{"compound": "low-density a-InGaZnO4 model with ρ = 5.53 g·cm⁻³", "system": "In atom (neighbours O at 2.07, 2.07, 2.08 and 2.10 Å; nearest metal Zn at 3.09 Å; 2.3 Å from the defect) at an O vacancy holding one H (charge 0; as H on metal; the missing O was bonded to 3 In and 1 Ga; nearest metals In at 1.9 Å, Zn at 2.1 Å, In at 2.3 Å, Ga at 3.0 Å and Ga at 3.5 Å)", "method": "HSE06 on r2SCAN geometries", "remark": "not checked against measurements; a learned potential made the glass; this method's Ga and In couplings were 30 to 70% too small in two measured radicals; the isotropic part lacks core polarization; this form is never the stable one in HSE06", "isotropic hyperfine interaction with the indium-115 nucleus [MHz]": 464, "A_min(¹¹⁵In) (hyperfine principal value of smallest magnitude) [MHz]": 455, "middle eigenvalue of the In-115 hyperfine matrix (ordered by magnitude) [MHz]": 457, "largest-magnitude eigenvalue of the In-115 hyperfine matrix [MHz]": 481}